DFT results

| crystal | system | method | remark | ¹³⁹La isotropic hyperfine coupling constant [MHz] | anisotropic HF constant b of ¹³⁹La (defined by A∥ = a + 2b) [MHz] |
|---|---|---|---|---|---|
| hexagonal La2O3 | point defect V_La, charge -2, spin 1/2, about Cs symmetry, nucleus: La with 7 O at 2.29 to 2.93 Å, 4.86 Å from the atom with the most spin | PBEsol on HSE06 geometries | this charge is never the stable one; the state is in doubt; the isotropic part lacks core polarization | 19.4 | 21.7 |